First-principles data

With TASK, we obtain for SrCaO2 [P4/mmm] a theoretical widest gap near the Fermi level of 4.930 eV and a theoretical gap between filled and empty levels of 4.930 eV. Calculations on a neutral Sb-site vacancy in Ca8SrSb6 [R-3, #148] (30-atom cell) with HSE06 yield a theoretical widest gap near the Fermi level of 0.587 eV, a theoretical gap between filled and empty levels of 0.190 eV, a net spin moment of the cell of 1 μB and a largest spin moment on one atom of 0.107 μB. Calculations on a neutral Al-site vacancy (site 2 of 2) in Al6GaP7 [R3, #146] (28-atom cell) with r2SCAN0 (remark: doubtful) yield a theoretical widest gap near the Fermi level of 1.818 eV. Calculations on a Ga-for-Ge substitution in Ca2GeS4 [Ama2, #40] (1 in 4) with HSE06 yield a theoretical widest gap near the Fermi level of 3.597 eV and a theoretical gap between filled and empty levels of 0.000 eV. Calculations on Ga3PSb2 [Pmm2] with HSE06 yield a theoretical widest gap near the Fermi level of 0.633 eV and a theoretical gap between filled and empty levels of 0.633 eV. Calculations on Zn substituting for Cu in Na4AgCuP2 [C2/m] (1 in 4) with HSE06 yield a theoretical widest gap near the Fermi level of 0.997 eV and a theoretical gap between filled and empty levels of 0.000 eV. Calculations on Pb substituting for Sn in Zn2SnSe4 [I-4] (1 in 5) with r2SCAN yield a theoretical widest gap near the Fermi level of 0.902 eV and a theoretical gap between filled and empty levels of 0.902 eV. Calculations on Na5CuO2Te [P4/mmm] with HSE06 yield a theoretical widest gap near the Fermi level of 2.671 eV and a theoretical gap between filled and empty levels of 2.671 eV. Calculations on an O-for-S substitution (site 2 of 6) in ScAs3S6 [P21/m, #11] (1 in 24) with PBE0-1/3 yield a theoretical widest gap near the Fermi level of 2.440 eV and a theoretical gap between filled and empty levels of 2.440 eV. Calculations on a neutral In-on-Al antisite (site 3 of 3) in InGaAl3Sb5 [Imm2] (50-atom cell) with HSE06 yield a theoretical widest gap near the Fermi level of 1.237 eV and a theoretical gap between filled and empty levels of 1.237 eV. Calculations on Zn6S5Se [P31m, #157] with HSE06 yield a theoretical widest gap near the Fermi level of 3.239 eV and a theoretical gap between filled and empty levels of 3.239 eV. With r2SCAN+SOC, we obtain for GaSc3N4 [Pmmm, #47] a theoretical widest gap near the Fermi level of 0.790 eV and a theoretical gap between filled and empty levels of 0.790 eV.